Simulation summary

A sheet of Ge2SSe (+4% biaxial strain in its plane) was studied in WC, where its strain-induced change in total energy equals 23.48 meV per atom and its mean normal membrane stress (tension positive) equals 2.032 N/m.
α-Ta2C (P-3m1) (-2.4% biaxial strain in the (0001) plane) was studied in PET-MAD-S 1.6 (machine-learned potential), where its strain-induced change in total energy equals 22.57 meV per atom and its mean in-plane normal stress in the tension-positive convention equals -11.13 GPa.
Cd2HgSTe2 (Imm2) (under uniaxial strain of +1.6% in the [001] direction, other dimensions fixed) was studied in Stillinger-Weber (force field), where its strain-induced change in total energy equals 1.673 meV per atom and its tension-positive uniaxial stress equals 1.093 GPa.
WMoS3Te (P3m1) (+3% biaxial strain in the (0001) plane) was studied in PBE+D3(BJ), where its strain-induced change in total energy equals 23.78 meV per atom and its mean in-plane normal stress in the tension-positive convention equals 6.563 GPa.
Within DFT-PBEsol, TlBiSeTe (R3m) (-3% (0001) biaxial strain, out-of-plane dimension fixed) is found to have a strain-induced change in total energy of 17.50 meV per atom and a mean in-plane normal stress in the tension-positive convention of -3.151 GPa.
SnPbGe2 (P-4m2) (-0.5% biaxial strain in the (110) plane) was studied in DFT-PBEsol, where its strain-induced change in total energy equals 0.381 meV per atom and its mean in-plane normal stress in the tension-positive convention equals -0.363 GPa.
Within DFT-PBEsol, ordered Hf0.25Zr0.5Ti0.25O2 (Cm) (-2.4% axial strain in the [100] direction) is found to have a strain-induced change in total energy of 2.543 meV per atom and a tension-positive uniaxial stress of -2.432 GPa.
TaNb3P4 (C2) (-1.5% uniaxial strain along [100]) was studied in DFT-PBEsol, where its strain-induced change in total energy equals 4.374 meV per atom and its tension-positive uniaxial stress equals -6.072 GPa.
SnPtS4 (P2/m) (+1% isotropic strain within the (001) plane) was studied in PET-OMAD-S+D3(BJ) (machine-learned potential), where its strain-induced change in total energy equals 1.334 meV per atom and its mean in-plane normal stress in the tension-positive convention equals 1.082 GPa.
ordered LiTa0.5Nb0.5O3 (R-3) (+2% (0001) biaxial strain, out-of-plane dimension fixed) was studied in DFT-PBE (remark: doubtful: it includes the strain energy of another functional's geometry), where its strain-induced change in total energy equals -3.973 meV per atom.
A nanosheet of PbO (εxx = +2%, other strain components zero, x ∥ shortest lattice vector) was studied in DFT-PBEsol, where its strain-induced change in total energy equals 0.925 meV per atom and its σ2D (uniaxial, tensile positive) equals 0.532 N/m.
Within MACE-MPA-0 (machine-learned potential), a nanosheet of BiSbSe2Te (+1% in-plane biaxial strain) is found to have a strain-induced change in total energy of 1.400 meV per atom and a mean normal membrane stress (tension positive) of 0.714 N/m.
ordered Zr0.75Ti0.25N (R-3m) (-3% isotropic strain within the (0001) plane) was studied in PET-OMat-S (machine-learned potential), where its strain-induced change in total energy equals 28.15 meV per atom and its mean in-plane normal stress in the tension-positive convention equals -13.53 GPa.
AuSn8Sb (C222) (-2.4% isotropic strain within the (001) plane) was studied in PET-OMAD-S (machine-learned potential), where its strain-induced change in total energy equals 5.379 meV per atom and its mean in-plane normal stress in the tension-positive convention equals -1.345 GPa.
Within rev-vdW-DF2, SnSiO4 (Cmmm) (-1.5% biaxial strain in the (001) plane) is found to have a strain-induced change in total energy of 5.710 meV per atom and a mean in-plane normal stress in the tension-positive convention of -6.087 GPa.
MgZn2O3 (Imm2) (+1.8% shear strain between [001] and [100]) was studied in DFT-PBEsol, where its strain-induced change in total energy equals 0.765 meV per atom and its shearing stress equals 1.177 GPa.